Simulation summary

compound  symmetry  system  functional  result
HfNbCu2  P4mm  -  r2SCAN  enthalpy of formation -0.01 eV atom⁻¹
VCo₃Pd₂  No. 47  double counting: fixed, bands: pbesol, kelvin: 600  PBEsol+DMFT at 600 K with a fixed double counting  magnetic-ion share of the DMFT DOS at the gap edge where that share is smaller (0 if gapless or if a wide band sets the gap) 0.00 %